Computed values

compound  space group  case  method  result
TiAsO4F  C2/m, no. 12  at the lattice parameters of HfAsO4F  HSE06  calculated bandgap energy 4.5 eV
PtNiAl2  Pm-3m, no. 221  -  PBEsol  formation enthalpy -0.8 eV per atom